a-SiO₂ (4.1 OH/nm²), reaction O-[C4H12NSi]* + Ru(EtCp)(NC4H4) → O-Ru(NC4H4)* + [C4H12NSi]EtCp (Ru(EtCp)(NC4H4) = (ethylcyclopentadienyl)(pyrrolyl)ruthenium) at a full inhibitor layer of bis(dimethylamino)dimethylsilane (bound by SiMe2(NMe2)2 + H* → SiC4H12N* + C2H7N; 2.1 per nm²), less one molecule per cell,, 1.45 nm² surface unit cell, gas-phase pressure of 10 Pa by transition-state theory on optB88-vdW//r2SCAN+rVV10 (remark: not checked against measurements; from a constrained structure, not a true saddle; one patch of a glass that a learned potential made; the final products' energy is unknown; the reference layer relaxed to a lower form; the slab has a lower form; with estimated vibrations) => base-10 logarithm of the per-site net rate in s⁻¹ at 150 °C, assuming no competing reactions -46.7, base-10 logarithm of the per-site net rate in s⁻¹ at 250 °C, assuming no competing reactions -37.2, base-10 logarithm of the per-site net rate in s⁻¹ at 350 °C, assuming no competing reactions -31.6